Calculated properties

Formula  System  Method  Remark  Result
loss of one H atom from adsorbed CH₂C(C)CH₂ to the Ru(0001) surface, leaving CH₂C(C)CH* and H*  -  harmonic transition-state theory on rev-vdW-DF2  this method missed its lab check on barriers  log10(k_f/s⁻¹) at 200 °C 7.6; log10(k_f/s⁻¹) at 300 °C 8.6; log10(k_f/s⁻¹) at 400 °C 9.3; log10 k_b (s⁻¹ per site, unit coverages) at 300 °C 8.3
reaction TiF4* + Al* → TiF3* + AlF* on Al-terminated γ-TiAl(110)  -  harmonic transition-state theory on optB88-vdW//rev-vdW-DF2  the same calculation in rev-vdW-DF2 missed its lab check on barriers; the saddle is only one stage's, and another may be higher; DFT didn't follow the whole path  log10 of the forward rate constant in site⁻¹ s⁻¹ at 200 °C and unit coverages 8.4; log10 of the forward rate constant in site⁻¹ s⁻¹ at 300 °C and unit coverages 9.2; log10 of the forward rate constant in site⁻¹ s⁻¹ at 400 °C and unit coverages 9.7; log10 k_b (s⁻¹ per site, unit coverages) at 300 °C 8.8
loss of one H atom from adsorbed CH₃CHCHC to the Mo(110) surface, leaving CH₂CHCHC* and H*  -  harmonic transition-state theory on RPBE//rev-vdW-DF2  -  log10(k_f/s⁻¹) at 200 °C 8.0; log10(k_f/s⁻¹) at 300 °C 8.8; log10(k_f/s⁻¹) at 400 °C 9.4; log10 k_b (s⁻¹ per site, unit coverages) at 300 °C 3.9
SiI₃CH₃* → CH₃* + SiI₃* on Si-terminated PtSi(011) (b < a < c)  -  harmonic transition-state theory on rev-vdW-DF2  this method missed its lab check on barriers; only an estimate, as no saddle converged; further bonds break past the saddle  log10(k_f/s⁻¹) at 200 °C -1.8; log10(k_f/s⁻¹) at 300 °C 0.9; log10(k_f/s⁻¹) at 400 °C 2.7; log10 of the fraction of gas-phase collisions with the surface that lead to reaction at 300 °C -10.9
scission of surface-bound WO(C₂H₅)Cl₃ into surface-bound WOCl₃ and C₂H₅ on W(110)  -  harmonic transition-state theory on RPBE//rev-vdW-DF2  a lower path, on which other bonds change too, may exist; only an estimate, as no saddle converged  log10(k_f/s⁻¹) at 200 °C 1.0; log10(k_f/s⁻¹) at 300 °C 2.9; log10(k_f/s⁻¹) at 400 °C 4.3; log10 k_b (s⁻¹ per site, unit coverages) at 300 °C -7.5
CHNH* → CH* + NH* on Ru/Si-terminated RuSi(110) with the CsCl structure  -  harmonic transition-state theory on RPBE//rev-vdW-DF2  -  log10(k_f/s⁻¹) at 200 °C -2.5; log10(k_f/s⁻¹) at 300 °C 0.1; log10(k_f/s⁻¹) at 400 °C 2.0; log10 k_b (s⁻¹ per site, unit coverages) at 300 °C 2.5
the reaction HCl* → Cl* + H* on Si-terminated tetragonal MoSi2(112)  -  harmonic transition-state theory on RPBE//rev-vdW-DF2  -  log10(k_f/s⁻¹) at 200 °C 9.5; log10(k_f/s⁻¹) at 300 °C 9.9; log10(k_f/s⁻¹) at 400 °C 10.2; log10 k_b (s⁻¹ per site, unit coverages) at 300 °C -4.0; log10 of the fraction of gas-phase collisions with the surface that lead to reaction at 300 °C -4.5
dissociation of adsorbed CH₃F into CH₃* and F* on Al-terminated θ-CuAl₂(001)  -  harmonic transition-state theory on rev-vdW-DF2  this method missed its lab check on barriers; a structure isn't fully relaxed  log10(k_f/s⁻¹) at 200 °C 9.3; log10(k_f/s⁻¹) at 300 °C 9.9; log10(k_f/s⁻¹) at 400 °C 10.3; log10 k_b (s⁻¹ per site, unit coverages) at 300 °C -11.6; log10 of the fraction of gas-phase collisions with the surface that lead to reaction at 300 °C -2.7
dissociation of adsorbed CH₃C(O)₂CHC(CH₃)O into adsorbed acetylacetonate and adsorbed O on Cu(111)  acac: acetylacetonate  harmonic transition-state theory on RPBE//rev-vdW-DF2  -  log10(k_f/s⁻¹) at 200 °C 11.4; log10(k_f/s⁻¹) at 300 °C 11.8; log10(k_f/s⁻¹) at 400 °C 12.0; log10 k_b (s⁻¹ per site, unit coverages) at 300 °C 4.6
the reaction cyclo[C(CHC)CHCHCHCH]* → CHCHCHC(CH)CHC* on Rh(111) precovered with 3.0 I per nm²  1.01 nm² cell  harmonic transition-state theory on RPBE//rev-vdW-DF2  -  log10(k_f/s⁻¹) at 200 °C -1.2; log10(k_f/s⁻¹) at 300 °C 1.3; log10(k_f/s⁻¹) at 400 °C 3.0; decadic logarithm of the backward rate coefficient in s⁻¹ at 300 °C 9.4
bond cleavage in Mo(NH)Br* yielding Mo(NH)* and Br* on the Mo/N-terminated (001) facet of β-phase Mo₂N  -  harmonic transition-state theory on rev-vdW-DF2  this method missed its lab check on barriers; the saddle has no imaginary mode on a rigid slab; the program warned about an electronic state  log10(k_f/s⁻¹) at 200 °C 5.2; log10(k_f/s⁻¹) at 300 °C 6.5; log10(k_f/s⁻¹) at 400 °C 7.5
the reaction HF* → F* + H* on Ir(211) precovered with 14.6 F per nm²  1.09 nm² cell  harmonic transition-state theory on optB88-vdW//rev-vdW-DF2  the same calculation in rev-vdW-DF2 missed its lab check on clean surfaces' barriers; an adsorbed state may be short-lived; the layer has a lower arrangement that the search missed; the layer rearranges into a higher form than its reference, and a lower one may exist; only an estimate, as no saddle converged  log10(k_f/s⁻¹) at 200 °C -4.9; log10(k_f/s⁻¹) at 300 °C -2.1; log10(k_f/s⁻¹) at 400 °C -0.2